Computed values

DFT-r2SCAN run on Sc2Ag3 (I4/mmm) finished: lattice constant a = 3.504 Å, lattice constant c = 15.60 Å